DFT-r2SCAN gives Ti6Ir5Zn (space group C2/m) a ΔE_f of -0.85 eV per atom. DFT-r2SCAN predicts that LiLuSe2 (space group R-3m) has a ΔE_f of -1.91 eV per atom. DFT-r2SCAN gives LaPt2Al5 (space group Immm) a ΔE_f of -0.97 eV per atom. DFT-r2SCAN predicts that Ba3PtAu (space group Cmmm) has a ΔE_f of -0.68 eV per atom. DFT-r2SCAN predicts that RbCe2(PO4)3 (space group R-3c) has a ΔE_f of -2.91 eV per atom. r2SCAN+rVV10 predicts that BaHfBi2 (space group R-3m) has a ΔE_f of -0.68 eV per atom. DFT-r2SCAN predicts that VPd3Cu2 (space group P4/mmm) has a ΔE_f of -0.18 eV per atom. DFT-r2SCAN gives Sc3Pd5In (space group P63/mcm) a ΔE_f of -0.84 eV per atom.